Simulation summary

Gd3AlVS7 [P63] was studied in HSE06 hybrid DFT, where its theoretical minimum direct band gap equals 2.41 eV.